Simulation summary

formula; space group; system; functional; remark; result
gaseous [AlMe2F]2; -; -; PBE0-D3(BJ); -; "Al-C internuclear separation (center-ligand) 1.940 angstrom; Al-F internuclear separation (center-ligand) 1.836 angstrom; central Al atomic charge from intrinsic atomic orbitals 1.32 e; Bader charge of the central Al atom 2.42 e; central atom–central atom distance 2.803 angstrom"
gaseous BHI; -; name: hydridoiodoboron; ωB97X-D3(BJ); -; "harmonic vibrational frequency of mode 1 of 3 (ascending order) 644 1/cm; harmonic vibrational frequency of mode 2 of 3 (ascending order) 783 1/cm; harmonic vibrational frequency of mode 3 of 3 (ascending order) 2667 1/cm"
amorphous SiO₂ with a surface OH density of 4.1 nm⁻²; -; "band of the skeletal bend at CH bonded to two C and Hf (mixed with the skeletal bend at Hf bonded to five C, two N and O; bend of CH bonded to two C and Hf; the higher in wavenumber of 2 such; 2 modes per cell) at the reacting site before the step O-H* + O-Hf(C5H5)(NMe2)2* → (O)2Hf(C5H5)(NMe2)* + HNMe2 (earlier: HfCp(NMe2)3 binds at O-H and loses NMe2 as HNMe2), 1.5 nm² cell"; PBEsol; "not checked against measurements; one small patch, and a learned potential made the glass"; infrared intensity per cell for polarization perpendicular to the surface 0.0 km/mol
the reactant complex of the gas-phase oxidative addition Ru(CO)3 + HI → RuHI(CO)3; -; singlet; ωB97M-V//ωB97X-D3(BJ); not checked against measurements; H_rel (298 K, separated reactants as zero) -84.7 kJ/mol
the aqueous cleavage of the Si-Si bond of SiH2F-SiH3 (a cluster model of silicon) by F⁻; -; 3 further explicit waters, etchant at 1 mol/L, associative path; LC-ωPBE-D3(BJ)/SMD//B3LYP-D4; "this method missed its lab check; rough, as its top isn't a saddle"; "activation free energy at 25 °C (largest rise from the reactants or any earlier minimum) 89.3 kJ/mol; log10 of the Eyring rate constant per bond (s⁻¹) at 25 °C and 1 M etchant -2.9"
a stack of SiO2 on 3C-SiC(001); -; interface 2; TASK; "one small model of the interface; the same calculation in HSE06 missed its lab check"; "valence band offset (VBM of 3C-SiC less that of amorphous SiO2) 1.92 eV; conduction band offset (CBM of amorphous SiO2 less that of 3C-SiC) 4.58 eV"
Si(111) with one H on each top Si atom; -; etch step (*Si)SiH3 + H2O(g) → *SiH + SiH3(OH)(g) (H2O breaking the last Si-Si back bond), 1.15 nm² cell; rev-vdW-DF2//r²SCAN+rVV10; not checked against measurements; "binding energy of the reactant on the surface before reaction (negative if bound) -0.12 eV; ΔE_rxn (separated reactants → separated products) -0.41 eV; energy change from the separated reactants to the products as adsorbed, desorption not included -0.60 eV; E_des(product) 0.19 eV"
cubic BAs; F4̄3m; Pᵢ, in the growth that favours it most, with chemical potentials relative to the elements of -0.82 eV for P; r²SCAN with HSE06 band edges; "a lower state may be missing; not converged with the cell's size; not checked against measurements"; "defect formation energy of the -1 charge state for EF at the valence band edge 8.67 eV; midgap formation energy 7.76 eV"
the reaction HCHO* → HCO* + H* on Al-terminated γ-TiAl(110); -; -; harmonic transition-state theory on r²SCAN+rVV10//rev-vdW-DF2; "the same calculation in rev-vdW-DF2 missed its lab check on barriers; the slab's lower magnetic state isn't used"; "log10 of the forward rate constant in s⁻¹ at 200 °C 6.1; log10 of the forward rate constant in s⁻¹ at 300 °C 7.4; log10 of the forward rate constant in s⁻¹ at 400 °C 8.3; lg(k_rev/s⁻¹) at 300 °C, site-normalised, unit coverages 6.2; log10 γ at 300 °C, γ = reaction probability per gas-surface collision 0.0"
gas-phase reaction Ba(OEt)2 → Ba(OEt) + OEt; -; -; a collision-limit estimate on r²SCAN-D4//PBE0-D3(BJ); not checked against measurements; "common logarithm of an upper bound on the high-pressure-limit rate constant in s⁻¹ at 200 °C -22.2; common logarithm of an upper bound on the high-pressure-limit rate constant in s⁻¹ at 300 °C -15.0; common logarithm of an upper bound on the high-pressure-limit rate constant in s⁻¹ at 400 °C -10.0"
4H-SiC; -; Tiᵢ, 4H polytype, charge +3, spin 1/2, about Cs symmetry, nucleus: Si with 4 C at 1.77 to 2.13 Å and 1 Ti at 2.23 Å, 2.23 Å from the atom with the most spin; PBEsol on HSE06 geometries; "a mean over unlike nuclei or directions; the isotropic part lacks core polarization"; "²⁹Si isotropic hyperfine coupling constant -21.3 MHz; A_dip(²⁹Si) (A∥ = A_iso + 2A_dip) -4.65 MHz"
[HfF₂(H₂O)₆]²⁺ complex in water; -; dodecahedral, singlet; ωB97M-V/SMD//B3LYP-D4 with 12 explicit outer waters; -; sum of IAO charges on the outer-shell water molecules 0.78 e
the reaction CH3N(CH2)NH2* → CH3N(CH)NH2* + H* on W(110); -; -; harmonic transition-state theory on optB88-vdW//rev-vdW-DF2; the same calculation in rev-vdW-DF2 missed its lab check on barriers; "log10 of the forward rate constant in s⁻¹ at 200 °C 9.1; log10 of the forward rate constant in s⁻¹ at 300 °C 9.9; log10 of the forward rate constant in s⁻¹ at 400 °C 10.4; lg(k_rev/s⁻¹) at 300 °C, site-normalised, unit coverages 3.0"
CoSi₂; -; open step edge parallel to [112̄] between (111) terraces, fluorite structure, unreconstructed, terrace ending in a whole Si-Co-Si layer, one layer high, from the vicinal (375) surface with terraces 9.4 Å wide, second lowest-energy edge termination in PBEsol at midway chemical potentials, whose least coordinated atom is Si with 5 neighbours, stoichiometric, mean over the Si atoms with 7 neighbours within 2.76 Å; PBEsol; -; "displacement u⊥ from the bulk lattice site (normal to the vicinal plane, positive outwards) -0.03 angstrom; average change from bulk in the lengths of bonds to neighboring atoms -1.0 %"
the bcc Mo(110) / 44.5 O atoms per nm² / bcc Mo(110) junction; -; listed from the bottom up, close-packed rows parallel; r²SCAN + Landauer transport; "this method missed its lab check on sharp joins of pure metals; an idealized interface; a lower structure may exist"; "resistance–area product (RA) 12.3 fΩ m²; average reflection probability R 93.4 %; Landauer conductance divided by cross-sectional area 0.07610 ×10¹⁵ S/m²"
gas-phase ion-pair formation e⁻ + tmeda → (CH3)2NCH2CH2N(CH2)CH3⁺ + H⁻ + e⁻; -; parent molecule: tetramethylethylenediamine; ωB97M-V//ωB97X-D3(BJ); not checked against measurements; Eth (thermochemical, 0 K) 8.22 eV
single Fe adatom on a free-standing pristine hexagonal SiO₂ bilayer; -; at the transition state for passing through; r²SCAN+rVV10; -; energy cost of deforming the sheet 0.17 eV
wurtzite CdS; -; Naᵢ; r²SCAN+rVV10; -; Bader charge on Na for defect charge state q = +1 0.84 e
AlN; -; C_{N}–Hᵢ pair, in its lowest form at each charge; HSE06; not checked against measurements; "relaxation volume for q = +1, EF at the VBM 5.6 Å³; Ω_rel for q = +1 with EF at the conduction-band minimum 12.6 Å³; strain derivative of the defect formation energy, dE_f/dε, for biaxial tension in the (001) plane, q = +1, EF at the VBM -56 meV/%; rate of change of the formation energy with uniaxial-stress tensile strain along [100], q = +1, Fermi energy at the valence band edge, lowest value over orientations -54 meV/%; strain coefficient of the formation energy (tension positive) for uniaxial loading along [100] with free lateral relaxation, most positive over orientations, charge +1, Fermi level at EV -3 meV/%"
Al₃Ni₂; P3̄m1; O atoms randomly occupying interstitial sites, 3.0 per 100 lattice sites, begun on the site that a DFT search chose; PBEsol; "the interstitials may not be on their most stable site; many interstitials left their starting site"; "calculated density 4.86 g/cm3; volumetric strain with respect to the ideal crystal with an equal number of sites (error bar of at least 0.5 percentage points) 1.7 %"
alpha-Al₂O₃; R3̄c; F_{O}, charge -1, F relaxed off the site, like an interstitial beside a vacancy, no free-carrier scattering, 1e20 defects/cm³, averaged over directions; PBEsol (partly with r²SCAN force constants) + T-matrix and Boltzmann transport; "the same calculation in r2SCAN missed its lab check on dopants that give free carriers; the defect's scattering is probably a little low"; "lattice thermal conductivity (LTC) at T = 200 K 36.6 W/(m·K); lattice thermal conductivity (LTC) at T = 400 K 18.8 W/(m·K); lattice thermal conductivity (LTC) at T = 600 K 13.2 W/(m·K)"
RhAl; Pm-3m; Ni on Rh's site; PBEsol; not checked against measurements; "ΔEf relative to the most stable Ni site (Rh-rich limit set by E_f = 0 for a native defect) 1.58 eV; ΔEf relative to the most stable Ni site (Al-rich limit set by E_f = 0 for a native defect) 0.00 eV; defect formation energy relative to the lowest-energy Ni site, with chemical potentials halfway between their extremes 0.00 eV"
Si–Si bond rupture on H₂O attack in aqueous medium (silicon represented by the cluster Si(SiH₃)F₂–SiH₃); -; 3 further explicit waters, in pure water, associative path; LC-ωPBE-D3(BJ)/SMD//B3LYP-D4; "this method missed its lab check; the change with temperature is unreliable"; "common logarithm of the transition-state theory (TST) rate per bond per second in pure water at 80 °C -1.9; common logarithm of the transition-state theory (TST) rate per bond per second in pure water at 160 °C -0.7"
θ-Al₂Cu; -; Cr_{Al}; PBEsol; not checked against measurements; "lowest principal elastic dipole moment (positive sign: defect expands the lattice) -4.1 eV; P2, elastic dipole tensor eigenvalue with P1 ≤ P2 ≤ P3 (positive for expansion) -2.2 eV; largest eigenvalue of the defect force-dipole tensor (positive when the defect expands the lattice) -0.4 eV"